Simulation summary

crystal & case & theory & remark & E$_B$(C 1s) (adsorbate-free surface E$_{vac}$ = 0, calibrated to one experimental line) [eV] \\
\hline
a-SiO$_2$ with 2.1 OSiMe3/nm² and 2.1 OH/nm² & C atom (in C6H10; bonded to 2 C, and to Si of the surface) of reacted 3-hexyne (turned into C7H13 (with CH3 from the slab, on Si)), θ = 0.69 nm⁻² & PBEsol ΔSCF on r2SCAN+rVV10 geometries & its lab check passed, but had no case like this; one small patch, and a learned potential made the glass; the surface is metastable, as it has a lower form; other products may be lower & 288.43 \\
hydroxylated (001) face of monoclinic-phase HfO$_2$ bearing 7.6 bridging OH groups per square nanometer & C atom (in C3H8HfN; bonded to 2 H, N and C) of the adsorbed product of the step O-H* + (O)2Hf(NEtMe)2* → (O)3Hf(NEtMe)* + HNEtMe (earlier: Hf(NEtMe)4 binds at O-H and loses NEtMe as HNEtMe, then the grafted group loses NEtMe as HNEtMe to another O-H), θ = 0.95 nm⁻² & PBEsol ΔSCF on r2SCAN+rVV10 geometries & its lab check passed, but had no case like this; the product may have lower forms & 290.77 \\
Si(100)-(2×1):H with H–Si–Si–H dimers & C atom (in C8H18N2Ni; bonded to 3 H and C; C-C 1.52 Å; one of 4 alike) of the adsorbed product of the step Si-H* + Ni(iPr-amd)2 → Si-Ni(iPr-amd)* + HiPr-amd (iPr-amd = N,N'-diisopropylacetamidinato), θ = 0.85 nm⁻² & PBEsol ΔSCF on r2SCAN+rVV10 geometries & its lab check passed, but had no case like this; the product may have lower forms & 289.53 \\
hydroxylated ($\bar{1}$11) face of monoclinic-phase ZrO$_2$ bearing 4.5 bridging OH groups per square nanometer & C atom (bonded to H, C and N; one of 2 alike) of intact adsorbed 1,3-dimethylimidazol-2-ylidene, θ = 0.75 nm⁻² & PBEsol ΔSCF on r2SCAN+rVV10 geometries & its lab check passed, but had no case like this; a bond of the surface opens & 290.91 \\
hydroxylated α-Al2O3(0001), with 15.3 bridging OH per nm² & C atom (in C2H5Ga; bonded to 2 H, C and Ga) of the adsorbed product of the step O-H* + O-GaEt2* → (O)2GaEt* + C2H6 (earlier: GaEt3 binds at O-H and loses Et as C2H6), coverage 0.73 per nm² & r2SCAN ΔSCF on r2SCAN+rVV10 geometries & its lab check passed, but had no case like this; the product may have lower forms & 288.38 \\